Calculated properties

Formula  Symmetry  Method  Remark  ΔH_f [eV per atom]  experiment
Bi1 K1 O3  R3̄c  DFT (PBEsol)  doubtful: it includes the strain energy of another functional's geometry  -1.16  -
Al4 Fe3 Ga4 Pr3  Immm  DFT (PBE)  -  -0.40  -
Ba2 Cu1 Fe2 O5  Immm  PBE+U  -  -1.97  -
B8 Ba1 Mg1  Pmn2₁  RPBE  doubtful: it includes the strain energy of another functional's geometry  -0.04  -
I1 Li3 S1  R3  PBE+D3(BJ)  -  -1.41  -
Si2 Sn1  Fm3̄m  DFT (PBE)  -  0.74  -
Ag1 H4 Na1 Pd1  I4̄m2  PET-OMAD-S (machine-learned potential)  -  -0.06  -
WNbIrPt  Pmm2  PW91  doubtful: it includes the strain energy of another functional's geometry  -0.40  -
Ag3 Cu1 Ni2 Sn2  Pm  DFT (PBEsol)  -  0.00  -
LiH  Fm-3m  WC  -  -0.43  formation enthalpy = -90.54 kJ/mol, or -0.4692 eV/atom (298.15 K)
Ge1 Si1 Ti1 W1  Pmm2  DFT (PBEsol)  -  -0.28  -
K4CrPtF12  R-3m  r2SCAN meta-GGA  doubtful: it includes the strain energy of another functional's geometry  -2.67  -